isolated neutral He–W diatomic system, lowest electronic state found, relative to the separate atoms / scalar-relativistic LDA (remark: not checked against measurements; lacks spin-orbit coupling, which matters here) / interaction energy (1.2 Å apart): 7.471 eV / interaction energy (1.3 Å apart): 4.541 eV / interaction energy (1.4 Å apart): 2.794 eV / interaction energy (1.5 Å apart): 1.793 eV / interaction energy (1.6 Å apart): 1.250 eV / interaction energy (1.8 Å apart): 0.713 eV
isolated neutral Kr–La diatomic system, lowest electronic state found, relative to the separate atoms / scalar-relativistic MP2 (remark: not checked against measurements) / interaction energy (3 Å apart): 0.321 eV / interaction energy (3.25 Å apart): 0.194 eV / interaction energy (3.5 Å apart): 0.141 eV
isolated neutral Mn–Ag diatomic system, lowest electronic state found, relative to the separate atoms / scalar-relativistic LDA (remark: not checked against measurements) / interaction energy (0.25 Å apart): 11852.6 eV / interaction energy (0.3 Å apart): 7600.6 eV / interaction energy (0.35 Å apart): 5107.0 eV / interaction energy (0.4 Å apart): 3554.6 eV / interaction energy (0.45 Å apart): 2550.3 eV / interaction energy (0.5 Å apart): 1881.0 eV
an isolated pair of neutral H and Ca atoms, lowest electronic state found, relative to the separate atoms / scalar-relativistic r²SCAN (remark: not checked against measurements) / interaction energy (0.25 Å apart): 351.1 eV / interaction energy (0.3 Å apart): 247.5 eV / interaction energy (0.35 Å apart): 178.1 eV / interaction energy (0.4 Å apart): 129.9 eV / interaction energy (0.45 Å apart): 96.02 eV / interaction energy (0.5 Å apart): 71.90 eV